Task: estimate the LAK on r2SCAN geometries result for heavily germanium-doped 3C-SiC (F-43m, doping concentration 1.5×10²¹ cm⁻³, 3.12% C-site substitution) (periodic array of neutral dopants, at the undoped r2SCAN lattice, no spin-orbit coupling) (remark: not checked against measurements).
Answer: number of free charge carriers in the host bands per impurity atom 0.00

Task: estimate the LAK on r2SCAN geometries result for crystalline silicon (Fd-3m) doped to 1.5×10²¹ cm⁻³ with substitutional lead (3.12 atomic percent) (periodic array of neutral dopants, at the undoped r2SCAN lattice, no spin-orbit coupling) (remark: not checked against measurements).
Answer: number of free charge carriers in the host bands per impurity atom 0.00